crystal, space group, system, theory, remark, result, observed
rock salt cadmium telluride, No. 225, -, PBE, -, electronic density of states at the Fermi level N(E_F) 0.542 states/eV per atom; mean carrier speed at the Fermi energy 4.648 10⁵ m/s; Hill shear modulus 18.22 GPa; isotropic Young's modulus in the Voigt–Reuss–Hill (VRH) scheme 48.41 GPa; elastic stiffness constant C11 82.28 GPa; elastic stiffness constant C12 29.35 GPa, "CdTe (F-43m): shear modulus 14.2 GPa, Young's modulus 38.4 GPa"
rhombohedral Ir3PtSn4, No. 146, -, r2SCAN, -, electronic density of states at the Fermi level N(E_F) 0.424 states/eV per atom, -
tetragonal AlLa2O6Ru, No. 123, -, PBE, -, electronic density of states at the Fermi level N(E_F) 0.291 states/eV per atom; spin polarization P close to the Fermi level -35.26 %; largest atomic spin magnetic moment 0.431 μB, -
rhombohedral Ga2PSb, No. 160, at the lattice parameters of In2PSb, PBE, -, electronic density of states at the Fermi level N(E_F) 0.067 states/eV per atom, -
orthorhombic CuNiV, No. 44, "[001] axis strained by +3%, remaining dimensions unchanged", vdW-DF-cx, -, electronic density of states at the Fermi level N(E_F) 0.702 states/eV per atom; mean carrier speed at the Fermi energy 3.397 10⁵ m/s, -
V2CO, R-3m, at 3 GPa, r2SCAN, -, electronic density of states at the Fermi level N(E_F) 0.475 states/eV per atom; mean carrier speed at the Fermi energy 4.432 10⁵ m/s, -
Sn2PI, Pmc21, -2.25% biaxial strain in the (100) plane, LDA, -, electronic density of states at the Fermi level N(E_F) 0.231 states/eV per atom, -
monoclinic CsRb4, No. 12, -, LDA, doubtful, electronic density of states at the Fermi level N(E_F) 0.910 states/eV per atom, -